DFT results

PBEsol on HSE06 geometries gives N incorporated on the O sublattice neighboring Hf incorporated on the Ge sublattice in quartz-type GeO2 (charge +1, spin 1, about C1 symmetry, nucleus: Ge with 3 O at 1.73 Å and 1 N at 1.90 Å, 1.9 Å from the atom with the most spin) a C_Q(⁷³Ge) of -17.1 MHz and a Voronoi spin population of the atom of 0.002 electrons.